Simulation summary

crystal	functional	remark	result
monolayer calcium iodide stacked on monolayer SiH	HSE06 with r²SCAN's spin-orbit shift	-	theoretical bandgap of the bottom layer 2.91 eV; theoretical bandgap of the top layer 4.65 eV
GaAs$_{0.5}$Sb$_{0.5}$/Al$_{0.3125}$Ga$_{0.6875}$As$_{0.75}$Sb$_{0.25}$ heterojunction grown on Al$_{0.3125}$Ga$_{0.6875}$As$_{0.75}$Sb$_{0.25}$(001)	HSE06 + spin-orbit coupling	-	conduction band step from the first layer to the second layer 0.0697 eV; valence band step from the second layer to the first layer 0.404 eV; theoretical bandgap of the first layer 0.816 eV; theoretical bandgap of the second layer 1.29 eV
Im-3m Nb(110) on Pnna BiTaO4(010)	r²SCAN+rVV10	-	shortest distance across the interface 2.01 angstrom; interface dipole 2.30 eV
Ba$_{3}$Nb$_{2}$O$_{8}$(0001) on top of indium monosulfide (101)	r²SCAN+rVV10	-	W$_{sep}$ 0.714 J m-2; shortest distance across the interface 2.18 angstrom; interface dipole -2.95 eV
monolayer carbon monofluoride stacked on monolayer titanium nitride bromide	HSE06 with r²SCAN's spin-orbit shift	-	theoretical bandgap of the bottom layer 1.60 eV; theoretical bandgap of the top layer 4.91 eV
cesium tellurium bromide (111) on top of hexagonal molybdenum ditelluride (0001)	r²SCAN+rVV10	-	W$_{sep}$ 0.247 J m-2; shortest distance across the interface 3.77 angstrom; interface dipole -0.160 eV
dicalcium stannide (100) on Ag$_{2}$BaGeS$_{4}$(001)	r²SCAN+rVV10 with HSE06 band edges	-	valence band step from the substrate to the film 2.01 eV; conduction band step from the substrate to the film 0.767 eV
monolayer tin disulfide stacked on monolayer molybdenum ditelluride	r²SCAN+rVV10 with HSE06 band edges	unreliable, as it has next to no gap; this method failed a lab check: barrier for holes	valence band step from the top layer to the bottom layer 2.25 eV